Ca<sub>3</sub>Al<sub>2</sub>Ge<sub>2</sub> (calcium aluminum germanide) [#71] | r2SCAN | Drude plasma frequency: 2.6 eV | ⟨v_F²⟩^(1/2): 0.52 ×10⁶ m/s | spin-summed density of states at the Fermi energy: 0.24 per eV per atom | electron–phonon coupling constant λ: 0.28 | transport electron-phonon coupling constant: 0.30 | phonon energy at which the cumulative transport electron-phonon coupling reaches half its total: 17 meV
BaFeCr<sub>2</sub>O<sub>8</sub> (barium iron chromium oxide) [#12] | r2SCAN+U and HSE06 | frequency of the strongest IR mode: 847 cm⁻¹ | integrated intensity of the strongest infrared absorption band: 2875 km/mol | sum of infrared (IR) band intensities: 7799 km/mol | max. polar LO freq.: 978 cm⁻¹
TiRhSi (titanium rhodium silicide) [#62] | r2SCAN | Δ<sub>SC</sub>: 0.96 meV | relative width of the superconducting gap distribution: 33 % | London penetration depth λ<sub>L</sub>: 95 nm | coherence length: 28 nm | phonon-enhanced Sommerfeld coefficient: 9.9 mJ/(K² mol of formula units) | spin-summed density of states at the Fermi energy: 0.82 per eV per atom
Ba2Ho(BO3)2Cl [P21/m] | r2SCAN | centroid of the Ba-projected phonon DOS: 96 cm⁻¹ | centroid of the Ho-projected phonon DOS: 144 cm⁻¹ | centroid of the B-projected phonon DOS: 901 cm⁻¹ | centroid of the O-projected phonon DOS: 464 cm⁻¹ | centroid of the Cl-projected phonon DOS: 125 cm⁻¹